DFT results

| formula | space group | method | remark | maximum magnetic moment on an individual atom [μ_B] | volume magnetization μ$_{0M}$ [T] | energetic preference for ferromagnetism over the lowest-lying alternative ordering [meV per magnetic atom] | observed |
|---|---|---|---|---|---|---|---|
| manganese monoxide | R-3m, No. 166 | r2SCAN+U | - | 4.24 | 0.00 | -89 | MnO (rock-salt, Fm-3m): ordered moment = 4.7 μB (for Mn) |
| Cu$_2$Si$_2$O$_7$ | R3, No. 146 | r2SCAN+U | the magnetic order is undecided | 1.20 | 0.15 | -12 | - |